Calculated properties

HSE06 gives Ag on the Al site (Ag(Al)) in α-aluminium oxide in R-3c, rhombohedral (charge 0, spin 1, about C3 symmetry, nucleus: O with 3 Al at 1.84 to 1.99 Å and 1 Ag at 2.13 Å, 2.13 Å from the atom with the most spin, mean of 3 alike) a net p spin on the atom (in its PAW sphere) of 0.160 electrons.
HSE06 predicts that Mg on the Hf site neighboring N on the O site (Mg(Hf)–N(O)) in HfO2 (hafnium dioxide) in Pca2_1, orthorhombic (charge +2, spin 1/2, on the O site with 3 Hf at a mean 2.10 Å, about C1 symmetry, nucleus: N with 2 O at 1.34 to 1.36 Å, 1 Mg at 2.29 Å and 1 Hf at 2.31 Å, part of the defect and with the most spin) (remark: the electron may be partly the host's own) has a net p spin on the atom (in its PAW sphere) of 0.432 electrons.